Calculated properties

## MgZnS2 (space group P3m1), at 600 K
DFT-r2SCAN results
third- to second-order force ratio F3/F2 in percent at classical thermal displacements: 30
four-phonon scattering as a percentage of all scattering of heat-carrying phonons: 19
percentage contribution of tunneling to thermal conductivity: 2

## trigonal La6Cu6O17 (space group P312), at 300 K
DFT-r2SCAN results
third- to second-order force ratio F3/F2 in percent at classical thermal displacements: 16
four-phonon scattering as a percentage of all scattering of heat-carrying phonons: 18
percentage contribution of tunneling to thermal conductivity: 27

## hexagonal Sr2Sn3O8 (space group P63mc), at 600 K
DFT-r2SCAN results
third- to second-order force ratio F3/F2 in percent at classical thermal displacements: 22
four-phonon scattering as a percentage of all scattering of heat-carrying phonons: 6
percentage contribution of tunneling to thermal conductivity: 19

## trigonal Bi2ZnO6 (space group P-31m), at 300 K
DFT-r2SCAN results
third- to second-order force ratio F3/F2 in percent at classical thermal displacements: 15
four-phonon scattering as a percentage of all scattering of heat-carrying phonons: 9
percentage contribution of tunneling to thermal conductivity: 8

## trigonal Fe3B7O13Cl boracite, at 600 K
r2SCAN+U results
third- to second-order force ratio F3/F2 in percent at classical thermal displacements: 15
four-phonon scattering as a percentage of all scattering of heat-carrying phonons: 8
percentage contribution of tunneling to thermal conductivity: 21

## LiCdBO3 (space group P-6), at 600 K
DFT-r2SCAN results
third- to second-order force ratio F3/F2 in percent at classical thermal displacements: 23
four-phonon scattering as a percentage of all scattering of heat-carrying phonons: 27
percentage contribution of tunneling to thermal conductivity: 17

## monoclinic FeTh2Se5 (space group C2/c), at 600 K
DFT-r2SCAN results
third- to second-order force ratio F3/F2 in percent at classical thermal displacements: 25
four-phonon scattering as a percentage of all scattering of heat-carrying phonons: 11
percentage contribution of tunneling to thermal conductivity: 33

## Ba3Te2S (space group P-3m1), at 600 K
r2SCAN+rVV10 results
third- to second-order force ratio F3/F2 in percent at classical thermal displacements: 29
four-phonon scattering as a percentage of all scattering of heat-carrying phonons: 17
percentage contribution of tunneling to thermal conductivity: 9

## hexagonal Dy3WO6(BO3) (space group P63), at 600 K
DFT-r2SCAN results
third- to second-order force ratio F3/F2 in percent at classical thermal displacements: 20
four-phonon scattering as a percentage of all scattering of heat-carrying phonons: 11
percentage contribution of tunneling to thermal conductivity: 37

## GdScO3 (space group R-3), at 300 K
DFT-r2SCAN results
third- to second-order force ratio F3/F2 in percent at classical thermal displacements: 14
four-phonon scattering as a percentage of all scattering of heat-carrying phonons: 4
percentage contribution of tunneling to thermal conductivity: 5

## trigonal LaCrSeO6 (space group P-31c), at 600 K
r2SCAN+U results
third- to second-order force ratio F3/F2 in percent at classical thermal displacements: 17
four-phonon scattering as a percentage of all scattering of heat-carrying phonons: 9
percentage contribution of tunneling to thermal conductivity: 15

## rhombohedral Mg2TaMoO6 (space group R3), at 600 K
r2SCAN+U results
third- to second-order force ratio F3/F2 in percent at classical thermal displacements: 21
four-phonon scattering as a percentage of all scattering of heat-carrying phonons: 10
percentage contribution of tunneling to thermal conductivity: 14

## cubic Co2MnSe4 (space group Fd-3m), at 600 K
DFT-r2SCAN results
third- to second-order force ratio F3/F2 in percent at classical thermal displacements: 24
four-phonon scattering as a percentage of all scattering of heat-carrying phonons: 8
percentage contribution of tunneling to thermal conductivity: 4

## tetragonal Sc2SiO5 (space group I41/amd), at 300 K
DFT-r2SCAN results
third- to second-order force ratio F3/F2 in percent at classical thermal displacements: 14
four-phonon scattering as a percentage of all scattering of heat-carrying phonons: 8
percentage contribution of tunneling to thermal conductivity: 7

## Pm2O3 (space group Ia-3), at 300 K
DFT-r2SCAN results
third- to second-order force ratio F3/F2 in percent at classical thermal displacements: 15
four-phonon scattering as a percentage of all scattering of heat-carrying phonons: 3
percentage contribution of tunneling to thermal conductivity: 7

## monoclinic LaCo3O6 (space group C2/m), at 300 K
r2SCAN+U results
third- to second-order force ratio F3/F2 in percent at classical thermal displacements: 13
four-phonon scattering as a percentage of all scattering of heat-carrying phonons: 3
percentage contribution of tunneling to thermal conductivity: 1

## mullite-type NdMn2O5, at 600 K
r2SCAN+U results
third- to second-order force ratio F3/F2 in percent at classical thermal displacements: 19
four-phonon scattering as a percentage of all scattering of heat-carrying phonons: 5
percentage contribution of tunneling to thermal conductivity: 9

## rhombohedral BiNiIn2O6 (space group R3), at 300 K
r2SCAN+U results
third- to second-order force ratio F3/F2 in percent at classical thermal displacements: 18
four-phonon scattering as a percentage of all scattering of heat-carrying phonons: 4
percentage contribution of tunneling to thermal conductivity: 10

## tetragonal ThNI (space group P4/nmm), at 600 K
r2SCAN+rVV10 results
third- to second-order force ratio F3/F2 in percent at classical thermal displacements: 17
four-phonon scattering as a percentage of all scattering of heat-carrying phonons: 19
percentage contribution of tunneling to thermal conductivity: 2

## ErAsTe (space group Pnma), at 600 K
DFT-r2SCAN results
third- to second-order force ratio F3/F2 in percent at classical thermal displacements: 22
four-phonon scattering as a percentage of all scattering of heat-carrying phonons: 9
percentage contribution of tunneling to thermal conductivity: 7

## FeScTeO6 (space group P42nm), at 600 K
r2SCAN+U results
third- to second-order force ratio F3/F2 in percent at classical thermal displacements: 19
four-phonon scattering as a percentage of all scattering of heat-carrying phonons: 6
percentage contribution of tunneling to thermal conductivity: 10

## monoclinic Ca2RhSbO6 (space group P21/c), at 300 K
DFT-r2SCAN results
third- to second-order force ratio F3/F2 in percent at classical thermal displacements: 16
four-phonon scattering as a percentage of all scattering of heat-carrying phonons: 13
percentage contribution of tunneling to thermal conductivity: 8

## trigonal Th2N2S (space group P-3m1), at 300 K
DFT-r2SCAN results
third- to second-order force ratio F3/F2 in percent at classical thermal displacements: 12
four-phonon scattering as a percentage of all scattering of heat-carrying phonons: 5
percentage contribution of tunneling to thermal conductivity: 0.00

## monoclinic MnV3O8 (space group Cm), at 300 K
r2SCAN+U results
third- to second-order force ratio F3/F2 in percent at classical thermal displacements: 18
four-phonon scattering as a percentage of all scattering of heat-carrying phonons: 8
percentage contribution of tunneling to thermal conductivity: 12

## L12 Mn3Ir, at 300 K
DFT-r2SCAN results
remark: These force constants put the top of the spectrum at 283 cm⁻¹, where frozen waves give 303, so the fit is doubtful
third- to second-order force ratio F3/F2 in percent at classical thermal displacements: 13
four-phonon scattering as a percentage of all scattering of heat-carrying phonons: 6
percentage contribution of tunneling to thermal conductivity: 2

## orthorhombic TbCoO3 (space group Pnma), at 600 K
r2SCAN+U results
third- to second-order force ratio F3/F2 in percent at classical thermal displacements: 20
four-phonon scattering as a percentage of all scattering of heat-carrying phonons: 9
percentage contribution of tunneling to thermal conductivity: 11

## ZrS2 (space group Fd-3m), at 300 K
DFT-r2SCAN results
third- to second-order force ratio F3/F2 in percent at classical thermal displacements: 18
four-phonon scattering as a percentage of all scattering of heat-carrying phonons: 7
percentage contribution of tunneling to thermal conductivity: 8

## tetragonal TmBi2O4Br (space group P4/mmm), at 600 K
DFT-r2SCAN results
third- to second-order force ratio F3/F2 in percent at classical thermal displacements: 21
four-phonon scattering as a percentage of all scattering of heat-carrying phonons: 15
percentage contribution of tunneling to thermal conductivity: 11

## orthorhombic Ba2YAlS5 (space group Cmc21), at 600 K
r2SCAN+rVV10 results
third- to second-order force ratio F3/F2 in percent at classical thermal displacements: 27
four-phonon scattering as a percentage of all scattering of heat-carrying phonons: 12
percentage contribution of tunneling to thermal conductivity: 12

## hexagonal SrZnOS (space group P63mc), at 300 K
DFT-r2SCAN results
third- to second-order force ratio F3/F2 in percent at classical thermal displacements: 22
four-phonon scattering as a percentage of all scattering of heat-carrying phonons: 11
percentage contribution of tunneling to thermal conductivity: 1

## Ba3Rh2O9 (space group R-3c), at 600 K
DFT-r2SCAN results
third- to second-order force ratio F3/F2 in percent at classical thermal displacements: 24
four-phonon scattering as a percentage of all scattering of heat-carrying phonons: 17
percentage contribution of tunneling to thermal conductivity: 24

## tetragonal ScGeNbO6 (space group P42nm), at 300 K
DFT-r2SCAN results
third- to second-order force ratio F3/F2 in percent at classical thermal displacements: 13
four-phonon scattering as a percentage of all scattering of heat-carrying phonons: 4
percentage contribution of tunneling to thermal conductivity: 8